Computed values

We ran GGA-PBE on the (0001) surface plane of D019 MoCo₃ (4.1 Å film) and found that its calculated bandgap is 0.00 eV.

When the (11-20) surface plane of Co1 Cu2 Ru1 [P3m1] (5.1 Å film) is calculated with PET-OMat-S (machine-learned potential), the surface energy is 2.10 J m⁻².

When a neutral Si vacancy defect (Vac(Si)) (site 1 of 8) in Ge1 Si2 [P3m1] (48-atom cell, Ge-rich) is calculated with GGA-PBEsol (remark: doubtful), the energy of formation is 2.25 eV.

We ran PET-OMat-S (machine-learned potential) on ordered Sn₀.₆₂₅Ge₀.₁₂₅Si₀.₂₅ [I-42m] and found that its polycrystalline longitudinal elastic wave velocity vl is 4.079 km/s, its transverse elastic wave velocity in the polycrystal is 2.406 km/s and its Debye temperature from elastic constants is 253.9 K.

When a sheet of PbZnSeTe [R3m] (1 layer) is calculated with DFT-LDA (remark: doubtful: it includes the strain energy of another functional's geometry), the formation enthalpy is -0.17 eV/atom.

We ran DFT-LDA on a sheet of BeSiCTe [R3m] (1 layer) (remark: doubtful) and found that its WF is 5.03 eV.

When N-site O (O(N)) (site 4 of 4) in N7 Sc6 Y1 [R-3m] (4.76% O) is calculated with GGA-PBEsol, the density of states within about 0.4 eV of the Fermi energy is 0.068 states/eV per atom.

We ran GGA-PBE on the (11-20) surface plane of Bi1 Se1 Te1 Tl1 [R3m] (8.7 Å film) and found that its electron affinity is 3.69 eV.

We ran HSE06 hybrid DFT on Se-site Sb (Sb(Se)) in MnSe (manganese monoselenide) [C2/m] (under +2% of biaxial strain in the (11-20) plane, 1 in 18) (remark: doubtful) and found that its total spin moment per cell is 0.000 μ_B and its highest spin moment of any atom is 4.422 μ_B.

When ordered BiSbS₁.₅Te₀.₅Se [Pm] is calculated with r²SCAN+D3(BJ), the atomic volume is 27.5 Å3/atom.

We ran PW91 on the (010) surface plane of Ge1 Si1 W1 [Cmcm] (12.1 Å film) and found that its calculated bandgap is 0.00 eV.

We ran GGA-PBE on In1 O2 S2 Ta1 [Cmmm] (remark: doubtful) and found that its density of states within about 0.2 eV of the Fermi energy is 0.169 states/eV per atom.

When the (100) surface of SrPdCdGa2 [P4/nmm] (6.6 Å film) is calculated with GGA-PBEsol, the surface energy is 0.97 J m⁻².

We ran LAK on LaYGa2O6 [I-42m] and found that its calculated bandgap is 4.26 eV.

We ran GGA-PBEsol on WSiC2 [P63mc] and found that its unit-cell parameter a is 3.083 angstrom, its c is 11.22 angstrom, its mass per unit volume is 8.483 g cm⁻³, its mean NN distance is 1.931 angstrom and its minimum interatomic distance is 1.870 angstrom.

We ran GGA-PBE on the (010) surface plane of Cd₂SiO₄ (cadmium orthosilicate) [Pbam] (9.7 Å film) and found that its E_vac − E_VBM is 5.23 eV.

When Se substituting for As (next to 1 B) in Al2BAs3 [P3m1] (1 in 12) is calculated with GGA-PBE, the unit-cell parameter a is 3.838 angstrom, the c is 9.578 angstrom, the mean shortest interatomic distance from the doping site is 2.182 angstrom and the per-atom volume change ΔV/V0 is -0.214 %.

We ran LAK on the (11-20) surface plane of Cs1 In1 O2 [P6₃/mmc] (3.4 Å film) (remark: doubtful: it includes the strain energy of another functional's geometry) and found that its surface energy is 0.28 J m⁻².

We ran PET-OMat-S (machine-learned potential) on the (11-20) surface plane of ordered Cd₀.₅Hg₀.₅S [R3m] (4.2 Å film) and found that its surface energy is 0.20 J m⁻².

We ran GGA-PBE on pyrite-type FeTe2 [Pa-3] and found that its density of states within about 0.4 eV of the Fermi energy is 0.340 states/eV per atom.

When Al3InSb4 [P-43m] is calculated with GGA-PBE, the formation enthalpy is -0.15 eV/atom.

When KTlTiF6 [P3m1] is calculated with PET-MAD-S 1.6 (machine-learned potential), the transverse elastic wave velocity in the polycrystal is 1.738 km/s and the Debye temperature from elastic constants is 233.6 K.

We ran r2SCAN meta-GGA on the (001) surface plane of Si (elemental silicon) (13.6 Å film, hydrogen-capped) and found that its electron affinity is 3.86 eV.

We ran PBE+D3(BJ) on the (11-20) surface of CsICl2 [R-3m] (6.0 Å film) and found that its E_vac − E_VBM is 6.01 eV.

We ran GGA-PBEsol on the (11-20) surface plane of Ag3 Pd1 [P-6m2] (4.2 Å film) and found that its WF is 4.48 eV.

When the (100) surface plane of La1 O8 Si2 Ta1 [I-4m2] (10.4 Å film) is calculated with GGA-PBE, the electron affinity is 4.02 eV.

When vanadium aluminium carbide MAX phase is calculated with r2SCAN meta-GGA, the density of states within about 0.2 eV of the Fermi energy is 0.543 states/eV per atom.

We ran rev-vdW-DF2 on Si-site Al (Al(Si)) in C1 Hf2 Si1 [Pmn2₁] (1 in 8) and found that its density of states within about 0.4 eV of the Fermi energy is 0.426 states/eV per atom.

When the (11-20) surface of YSeH [P-6m2] (5.7 Å film) is calculated with HSE06@PBE, the calculated bandgap is 2.03 eV.

We ran PW91 on ordered Al₁.₅Ga₀.₅BP₃ [Pm] (remark: doubtful: it includes the strain energy of another functional's geometry) and found that its ΔH_mix relative to Ga₂BP₃ (Pm) and Al₂BP₃ (Pm) is 3.543 meV atom⁻¹.

When the (100) surface plane of Ge1 Si3 Sn2 [I-4m2] (8.3 Å film, hydrogen-capped) is calculated with HSEsol, the calculated smallest direct gap is 1.489 eV.

When O16 Pb3 Sn9 [C222] is calculated with optB86b-vdW (remark: doubtful: it includes the strain energy of another functional's geometry), the ΔH_mix relative to Pb₃O₄ (P42/mbc) and Sn₃O₄ (P42/mbc) is 163.4 meV atom⁻¹.